Calculated properties

According to DFT-r2SCAN, C1 Ge2 Si2 in Cm, monoclinic has a mean distance from the C site to its 4 nearest neighbours of 2.023 Å. According to DFT-r2SCAN, ordered CSi₀.₅Ge₁.₅ in Cm, monoclinic has a mean distance from the C site to its 4 nearest neighbours of 1.904 Å.